First-principles data

3-atom W cluster on the bare m-ZrO<sub>2</sub>(-111) surface, lowest in energy among the flat-lying isomers | r2SCAN+rVV10 | shortest W-W distance within the cluster: 2.22 Å | shortest distance to a surface O atom: 2.04 Å | net Bader charge on the cluster: 0.89 e | net Hirshfeld spin moment on the cluster: 0.0 μB | adhesion energy against the free cluster frozen in this shape (positive if bound): 6.75 eV